Computed values

Formula, Case, Theory, Remark, Result
gas-phase reaction RhI3 + NH3 → RhI2(NH2) + HI, -, PBE0-D3(BJ), not checked against measurements; the saddle lies below the separated products; the barrier from the reactants' complex may be much higher, "one-step enthalpic barrier at 298 K, measured from the isolated reactants 59.7 kJ mol⁻¹; single-step activation entropy from isolated reactants at T = 298 K, p = 1 bar -137 J/(mol K)"
gas-phase oxidative addition of H2O to MoCl4 to form MoH(OH)Cl4, -, PBE0-D3(BJ)//ωB97X-D3(BJ), the same calculation in ωB97M-V missed its lab check on activation energies, "Δ‡H at 298 K (triplet PES, referenced to separated reactants) 272.7 kJ mol⁻¹"
the gas-phase reaction GeMe4 + H2O → GeMe3(OH) + CH4, -, ωB97M-V//PBE0-D3(BJ), not checked against measurements; the barrier from the reactants' complex may be much higher, "one-step enthalpic barrier at 298 K, measured from the isolated reactants 204.5 kJ mol⁻¹; single-step Gibbs energy of the transition state relative to separated reactants at 298 K and 1 bar 244 kJ mol⁻¹; single-step Gibbs energy of the transition state relative to separated reactants at 500 K and 1 bar 271 kJ mol⁻¹; single-step Gibbs energy of the transition state relative to separated reactants at 700 K and 1 bar 298 kJ mol⁻¹"
gas-phase reaction Ta(NtBu)(NEt2)3 + H2O → Ta(NtBu)(NEt2)2(OH) + HNEt2, -, r²SCAN-D4//PBE0-D3(BJ), not checked against measurements; the reactants first form a complex; the barrier from the reactants' complex may be much higher, "one-step enthalpic barrier at 298 K, measured from the isolated reactants -17.4 kJ mol⁻¹"
gas-phase reaction B(iPr)3 → BH(iPr)2 + propene, -, ωB97M-V//PBE0-D3(BJ), this method missed its lab check, "ΔH‡ (298 K), one step 129.5 kJ mol⁻¹; ΔG‡ (298 K, 1 bar), one step 135 kJ mol⁻¹; ΔG‡ (500 K, 1 bar), one step 136 kJ mol⁻¹; ΔG‡ (700 K, 1 bar), one step 138 kJ mol⁻¹"
gas-phase reaction Hf(MeCp)2Me(OMe) + H2O → Hf(MeCp)2(OH)(OMe) + CH4, -, CCSD(T)//PBE0-D3(BJ), not checked against measurements; the barrier from the reactants' complex may be much higher, "one-step enthalpic barrier at 298 K, measured from the isolated reactants 54.2 kJ mol⁻¹"
gas-phase protolysis Ni(tmeda)Cl2 + HCOOH → Ni(tmeda)(HCOO)Cl + HCl, tmeda: tetramethylethylenediamine, PW6B95-D3(BJ)//ωB97X-D3(BJ), the same calculation in ωB97M-V missed its lab check on activation energies; the saddle lies below the separated products, "Δ‡H at 298 K (triplet PES, referenced to separated reactants) 4.5 kJ mol⁻¹"
reaction of SiF4 with HI to form SiF3I and HF in the gas phase, -, ωB97M-V//ωB97X-D3(BJ), this method missed its lab check on activation energies, enthalpy of the singlet transition state relative to the separated reactants at 298 K 174.7 kJ mol⁻¹
gas-phase oxidative addition of NH3 to NiCl2 to form NiH(NH2)Cl2, -, r²SCAN-D4//ωB97X-D3(BJ) (ωB97X-V for some structures), the same calculation in ωB97M-V missed its lab check on activation energies, enthalpy of the singlet transition state relative to the separated reactants at 298 K 131.8 kJ mol⁻¹
the gas-phase abstraction SiHF3 + H → SiF3 + H2, -, r²SCAN-D4//ωB97X-D3(BJ), the same calculation in ωB97M-V missed its lab check on activation energies, doublet TS enthalpy relative to isolated reactants (T = 298 K) 2.1 kJ mol⁻¹
gas-phase reaction ZnMe(StBu) → ZnMe(SH) + Me2C=CH2, -, ωB97M-V//PBE0-D3(BJ), not checked against measurements, "ΔH‡ (298 K), one step 236.6 kJ mol⁻¹; ΔG‡ (298 K, 1 bar), one step 230 kJ mol⁻¹; ΔG‡ (500 K, 1 bar), one step 225 kJ mol⁻¹; ΔG‡ (700 K, 1 bar), one step 222 kJ mol⁻¹"
gas-phase reaction GaH2(NMe2) → GaH + HNMe2, -, CCSD(T)//PBE0-D3(BJ), not checked against measurements, "ΔH‡ (298 K), one step 241.5 kJ mol⁻¹"
the gas-phase protolysis NbI5 + HCl → NbClI4 + HI, -, PW6B95-D3(BJ)//ωB97X-D3(BJ), the same calculation in ωB97M-V missed its lab check on activation energies, enthalpy of the singlet transition state relative to the separated reactants at 298 K 13.3 kJ mol⁻¹
the gas-phase reaction BMe3 + H2S → BMe2(SH) + CH4, -, CCSD(T)//PBE0-D3(BJ), not checked against measurements; the barrier from the reactants' complex may be much higher, "one-step enthalpic barrier at 298 K, measured from the isolated reactants 92.6 kJ mol⁻¹"
gas-phase reaction BiH2(OEt) → BiH + EtOH, -, r²SCAN-D4//PBE0-D3(BJ), not checked against measurements; the products need a change of spin, "ΔH‡ (298 K), one step 138.5 kJ mol⁻¹"
the gas-phase insertion SiH3N(CH3)2 + SiF2 → CH3N(CH3)SiH2SiHF2, -, CCSD(T)//ωB97X-D3(BJ), the same calculation in ωB97M-V missed its lab check on activation energies, enthalpy of the singlet transition state relative to the separated reactants at 298 K 70.0 kJ mol⁻¹
the gas-phase reaction Ti(NEtMe)4 + H2O → Ti(NEtMe)3(OH) + HNEtMe, -, ωB97M-V//PBE0-D3(BJ), not checked against measurements; the barrier from the reactants' complex may be much higher, "one-step enthalpic barrier at 298 K, measured from the isolated reactants 2.2 kJ mol⁻¹; single-step Gibbs energy of the transition state relative to separated reactants at 298 K and 1 bar 58 kJ mol⁻¹; single-step Gibbs energy of the transition state relative to separated reactants at 500 K and 1 bar 94 kJ mol⁻¹; single-step Gibbs energy of the transition state relative to separated reactants at 700 K and 1 bar 128 kJ mol⁻¹"
gas-phase reaction ZrCp(NMe2)3 + HF → ZrF(NMe2)3 + CpH, -, CCSD(T)//PBE0-D3(BJ), not checked against measurements; the barrier from the reactants' complex may be much higher, "one-step enthalpic barrier at 298 K, measured from the isolated reactants 44.6 kJ mol⁻¹"
exchange reaction NbCl5(g) + SiH2I2(g) → NbCl4I(g) + SiH2ClI(g), -, CCSD(T)//ωB97X-D3(BJ), "not checked against measurements; its basis overbinds saddles with such heavy atoms, so the barrier is probably too low", enthalpy of the singlet transition state relative to the separated reactants at 298 K 60.5 kJ mol⁻¹
gas-phase silylation Nb((CH3)3CN)(N(CH3)2)3 + Si2H6 → Nb((CH3)3CN)(N(CH3)2)2(SiH3) + SiH3N(CH3)2, -, PBE0-D3(BJ)//ωB97X-D3(BJ), not checked against measurements, enthalpy of the singlet transition state relative to the separated reactants at 298 K 38.7 kJ mol⁻¹
gas-phase reaction Se(OiPr)2 + H2O → Se(OH)(OiPr) + iPrOH, -, ωB97M(2)//PBE0-D3(BJ), not checked against measurements; the barrier from the reactants' complex may be much higher, "one-step enthalpic barrier at 298 K, measured from the isolated reactants 122.4 kJ mol⁻¹"
the gas-phase reaction Si(CH3)3(N(C(CH3)(NCH3))(CH3)) → CH3NC(CH3)NCH2 + SiH(CH3)3, -, ωB97M-V//PBE0-D3(BJ), this method missed its lab check on main-group barriers, enthalpy of activation at 298 K for a single step 305.1 kJ mol⁻¹
exchange reaction NbBr5(g) + Si2H6(g) → NbHBr4(g) + SiH3SiH2Br(g), -, ωB97M-V//ωB97X-D3(BJ), not checked against measurements, enthalpy of the singlet transition state relative to the separated reactants at 298 K 56.9 kJ mol⁻¹
gas-phase reaction AlH2(hfac) → Al(hfac) + H2, hfac: hexafluoroacetylacetonate, ωB97M(2)//ωB97M-V, the same calculation in ωB97M-V missed its lab check on main-group barriers; the program warned about an electronic state, enthalpy of activation at 298 K for a single step 332.7 kJ mol⁻¹